Calculated properties

formula; case; method; remark; result
α-aluminum(III) oxide; Si–Ge complex (Si_Al–Ge_Al), charge -1, spin 1/2, about C3 symmetry, nucleus: O with 4 Al at 1.87 to 1.99 Å, 2.81 Å from the atom with the most spin, mean of 3 alike; DD-PBE0 on HSE06 geometries; this charge is never the stable one; "isotropic ¹⁷O hyperfine coupling a -54.5 MHz; axial ¹⁷O hyperfine coupling b (A∥ = a + 2b) -5.81 MHz; quadrupole coupling eQVzz/h of ¹⁷O 2.47 MHz; net spin on the atom (in its Voronoi cell) 0.052 electrons"
solid Fe(C7H3N2)(C5H5) (C7H3N2 has SMILES N#CC1=CC=CC1=C=[N-]); molecular solid, P21/m, 2 f.u. per primitive cell; r²SCAN-D4//rev-vdW-DF2; "the same calculation in rev-vdW-DF2 missed its lab check on differences between like compounds; melting and decomposition are ignored; this method overstates metal-organics' vapor pressures, on average over tenfold"; "log10 of the vapor pressure in Pa (25 °C) -2.6; log10 of the vapor pressure in Pa (100 °C) 1.1; log10 of the vapor pressure in Pa (150 °C) 2.8; log10 of the vapor pressure in Pa (200 °C) 4.2; sublimation temperature at a vapor pressure of 1 Torr 402 K"
bare Pnma-NiSi(010) (shortest cell edge along b); "Ta atom (in C8H24N4Ta; bonded to 4 N, and to 2 Ni of the surface) of reacted Ta(NMe2)5 (split into C8H24N4Ta (on Ni and Si) and C2H6N (on Ni and Si)), at a coverage of 0.44/nm²"; RPBE ΔSCF on r²SCAN+rVV10 geometries; "its lab check passed, but had no case like this; the thin slab distorts; the surface is metastable, as it has a lower form; its calibration, in a metal, may not carry over; other products may be lower; less sure for a transition metal in a compound"; core-level Ta 4f7/2 binding energy (from the Fermi level, calibrated to one measured line) 24.07 eV
a 4-atom Fe cluster on hydroxylated monoclinic HfO2(-111), with 2.3 terminal OH and 2.3 bridging OH per nm²; lowest form found, unreacted with the surface; rev-vdW-DF2; the same calculation in r2SCAN+rVV10 missed its lab check; "binding energy per atom against isolated adatoms (positive if bound) 1.22 eV; energy per atom relative to the bulk metal 2.00 eV; binding energy per atom against free atoms (positive if bound) 3.04 eV; energy to split into adsorbed clusters of 2 and 2 atoms 1.78 eV"
additional H atom in a-Ru80P20; one supercell, highest-energy transition state of the easiest percolating path, with Ru atoms at 1.70, 1.72 and 1.82 Å, ZPE not included; PBEsol on rescaled r²SCAN geometries; "the same calculation in r2SCAN missed its lab check on diffusion barriers; for H in metallic glasses such barriers are mostly above the measured ones; a learned potential made the glass"; "activation energy of permeation (per atom, from H2 gas) 0.46 eV; activation energy of diffusion 0.75 eV"
AlN(0001) with a 3:4 ratio of adsorbed F to top-layer Al; "C atom (in C2H6Ga; bonded to 3 H and Ga) of reacted GaMe3 (split into C2H6Ga (on Al and F) and CH3 (on Al)), at a coverage of 1.00/nm²"; r²SCAN on r²SCAN+rVV10 geometries; "the slab has an unscreened polarization field; other products may be lower"; "Bader charge of C (ground state) -0.42 e; Bader charge of C (with the core hole, counting its charge) -1.23 e; adsorbate's gain of Bader electrons with the core hole (which overstates the charge transfer) 0.13"
MoF6 adsorbed on Mo(321) precovered with 7.2 CO per nm²; 1.11 nm² cell; rev-vdW-DF2; "this method missed its lab check on clean surfaces; the layer rearranges into a higher form than its reference, and a lower one may exist; an adsorbed state may be short-lived"; adsorption energy (negative if bound) -1.81 eV
[In(C3H7NO2)(OH)(H2O)4]²⁺ in aqueous solution; "octahedral, singlet, ligand bound by 1 carboxyl O, protonated at amine N; ligand, in any protonation state: L-alaninate"; B3LYP-D4/C-PCM with no outer waters; -; "O-H bond length of the most positive H 0.973 Å; zero-point energy 582.9 kJ/mol; coordination number of In 6"
nitrogen incorporated in place of oxygen in an amorphous In-Ga-O network (In-to-Ga ratio of 1 to 5); average over sites, Fermi energy at the conduction band bottom, with respect to ½N2 and ½O2; HSE; "a learned potential made the glass; not checked against measurements, and a related check on crystals missed"; "formation energy (charge +1) 5.86 eV; formation energy (charge -1) 3.44 eV"
SiO2(101) (α-cristobalite, 4.9 single silanols/nm²); "reaction O-AlMeCl* + H2O → O-AlMe(OH)* + HCl (co-reactant's ligand exchange; following O-H* + AlMe2Cl → O-AlMeCl* + CH4; the grafted Al is bonded to one O and one OH of the surface), simulation box cross-sectional area: 1.63 nm2"; HSE06-D3(BJ)//r²SCAN+rVV10 with a ωB97M-V cluster correction; "not checked against measurements; includes a rearrangement of the surface"; adsorption energy before reaction (negative if bound) -1.09 eV
V at the (10-12)[1-210] symmetric tilt grain boundary in hcp Ru; substituting on the most open Ru site, one solute atom per 0.69 nm²; r²SCAN; this method missed its lab check; segregation energy from a substitutional site in bulk Ru (negative if bound) -0.05 eV
glassy Ga2O3; O atom (bonded to 3 Ga at 1.81 to 2.05 Å) (the higher in coupling of 2 such), pristine structure from quench run 8; LAK on r²SCAN geometries; "such values missed their lab check; a learned potential made the glass"; quadrupole coupling C_Q of ¹⁷O 4.98 MHz